DFT results

compound	symmetry	system	theory	remark	result	expt.
WZ gallium monoarsenide	-	under biaxial strain of +0.75% in the (0001) plane	PBE	-	calculated direct gap Eg,dir 0.335 eV	unstrained GaAs (F-43m): band gap = 1.43 eV (bulk)
Mg3HgF8	No. 12	-	WC	-	average electron effective mass 0.60 mₑ	-
MgZn2S2Se	No. 156	P = 1 GPa	LAK	-	calculated bandgap 2.73 eV	-
WGe2	I4/mmm	+0.5% biaxial strain in the (100) plane	CHGNet 0.3.0 (machine-learned potential)	-	strain energy 0.429 meV atom⁻¹; mean in-plane normal stress in the tension-positive convention 0.859 GPa	-
NaNdZr2O6	No. 225	P = 20 GPa	PBE	-	V/N 12.8 Å³ per atom	-
VTi2C2N	No. 164	-	TPSS	-	DOS near EF (about ±0.2 eV) 0.300 states/eV per atom	-
SrBPF10	No. 189	-	PBE	-	average electron effective mass 0.71 mₑ	-
rutile-type zirconium(IV) oxide	-	under biaxial strain of -2.4% in the (100) plane	PBE	-	total (electronic + ionic) dielectric constant 36.1	unstrained ZrO2 (phase not stated): static permittivity = 25
LuRh3C	No. 221	-	PBEsol	-	density ρ 11.99 g/cm³; average nearest-neighbor distance 2.217 Å; unit cell dimension a 4.094 Å; mean distance between the lutetium site and the 12 closest atoms 2.895 Å	-
HgZnSe2	No. 156	-	optB88-vdW	doubtful	Hill-averaged shear modulus GH 13.41 GPa; Hill-averaged Young's modulus 37.35 GPa; C11 72.75 GPa; C12 51.59 GPa; C13 44.66 GPa; C33 98.27 GPa	-
InAsSTe2	-	2D sheet	PBE	doubtful	ionization potential 5.69 eV	-
SnSbCl	No. 156	P = 2 GPa	PBE+D3(BJ)	-	V/N 28.3 Å³ per atom	-